RbFe4S5 in C2/m / DFT (r2SCAN) / mean atomic volume: 25.4 A^3/atom